First-principles data

r2SCAN gives orthorhombic Sn2OFBr (space group No. 67) (+3.6% shear deformation between [010] and [001]) a lowest zone-center optical phonon frequency (negative if imaginary) of 48.91 cm-1, a ⟨ε∞⟩ of 5.502 and an orientationally averaged refractive index in the long-wavelength limit of 2.346.
r2SCAN predicts that BaTaP2 (space group R-3m) has a lowest zone-center optical phonon frequency (negative if imaginary) of 77.56 cm-1.
MACE-MPA-0 (machine-learned potential) gives monoclinic Ta4CN3 (space group No. 6) a lowest zone-center optical phonon frequency (negative if imaginary) of 80.50 cm-1.
PBEsol predicts that Zn7Se2Te5 (space group C2/m) has a lowest zone-center optical phonon frequency (negative if imaginary) of -83.61 cm-1.
CHGNet 0.3.0 (machine-learned potential) predicts that orthorhombic ordered Hg0.25Cd0.75Te (space group No. 38) (same cell size and shape as HgZn3Te4) has a lowest zone-center optical phonon frequency (negative if imaginary) of -28.84 cm-1.
r2SCAN gives rhombohedral Ga4BSb5 (space group No. 160) (same cell size and shape as Al4BSb5) a lowest zone-center optical phonon frequency (negative if imaginary) of 36.93 cm-1.
r2SCAN+D4 predicts that rhombohedral CdIn2SiO6 (space group No. 146) has a lowest zone-center optical phonon frequency (negative if imaginary) of 105.7 cm-1, a ⟨ε∞⟩ of 4.176, an orientationally averaged refractive index in the long-wavelength limit of 2.044 and a signed birefringence (nε − nω) of -0.058.
PBEsol gives monoclinic K2CaZnSTe2 (space group No. 8) a lowest zone-center optical phonon frequency (negative if imaginary) of 60.08 cm-1, a ⟨ε∞⟩ of 4.936 and an orientationally averaged refractive index in the long-wavelength limit of 2.222.
r2SCAN predicts that orthorhombic Zn2ZrO4 (space group No. 55) has a lowest zone-center optical phonon frequency (negative if imaginary) of 58.84 cm-1, a ⟨ε∞⟩ of 4.375 and an orientationally averaged refractive index in the long-wavelength limit of 2.092.
HSE06+D3(BJ) predicts that hexagonal NbS2 (space group No. 194) has a lowest zone-center optical phonon frequency (negative if imaginary) of 33.93 cm-1.
MACE-MPA-0 (machine-learned potential) predicts that hexagonal Hf4AlSiC2 (space group No. 187) has a lowest zone-center optical phonon frequency (negative if imaginary) of 57.89 cm-1.
PBEsol predicts that Lu2FeZnO6 (space group R-3) has a lowest zone-center optical phonon frequency (negative if imaginary) of 97.77 cm-1.
PBEsol gives rhombohedral Y2N (space group No. 166) a lowest zone-center optical phonon frequency (negative if imaginary) of 27.29 cm-1.
HSE06 gives trigonal Ga3AlPAs3 (space group No. 156) a lowest zone-center optical phonon frequency (negative if imaginary) of 53.12 cm-1.
r2SCAN+D3(BJ)-ATM predicts that monoclinic SrZrBi2O8 (space group No. 12) has a lowest zone-center optical phonon frequency (negative if imaginary) of 54.17 cm-1.
SevenNet-l3i5 (machine-learned potential) gives tetragonal CaZnSi (space group No. 109) a lowest zone-center optical phonon frequency (negative if imaginary) of 88.23 cm-1.